Crystal  Symmetry  Case  Theory  Remark  Lowest of the three principal elastic dipole components, charge -1, Fermi level pinned to the VBM (positive = lattice dilation) [eV]  Elastic dipole tensor, middle principal component, q = -1, EF at VBM, positive if the defect expands the lattice [eV]  Largest principal value of the elastic dipole tensor in charge state -1 with the Fermi level at the VBM (positive for lattice expansion) [eV]
4H-SiC  P63mc  boron–gallium complex (B_{Si}–Ga_{Si}), lowest-energy structure taken separately for each charge  DFT-HSE06  not checked against measurements  -7.3  -3.1  2.0